Simulation summary

Crystal & Symmetry & Case & Functional & Remark & ²⁹Si Fermi contact term [MHz] & Axial spin-dipolar term b of the ²⁹Si A-tensor (A∥ = a_iso + 2b) [MHz] \\
\hline
diamond cubic Si & - & Si–Sb complex (Si_{i}–Sb_{Si}), charge 0, spin 1/2, about Cs symmetry, nucleus: Si with 4 Si at 2.29 to 2.44 Å, part of the defect, 3.05 Å from the atom with the most spin & r2SCAN on HSE06 geometries & the isotropic part lacks core polarization & -16.5 & -8.44 \\
α-quartz SiO2 & P3221 & Al on Si's site, charge 0, spin 1/2, about C1 symmetry, nucleus: Si with 4 O at 1.59 to 1.67 Å, 1.67 Å from the atom with the most spin & DD-PBE0 on HSE06 geometries & HSE06, which gave the structure, may spread the hole too far; the isotropic part lacks core polarization & 34.8 & -0.84 \\
beta-Si3N4 & - & substitutional Cr on the Si site, charge -1, spin 3/2, about Cs symmetry, nucleus: Si with 4 N at 1.68 to 1.74 Å, 3.1 Å from the atom with the most spin & r2SCAN on HSE06 geometries & the isotropic part lacks core polarization & -5.82 & -0.58 \\
4H-SiC & - & N–F complex (N_{i}–F_{C}), 4H polytype, charge +1, spin 1/2, on the hexagonal site of C, about Cs symmetry, nucleus: Si with 3 C at 1.85 to 1.89 Å and 1 N at 1.86 Å, 1.86 Å from the atom with the most spin, mean of 2 alike & HSE06 & a lower, rearranged state exists; the isotropic part lacks core polarization & 3.01 & -0.66 \\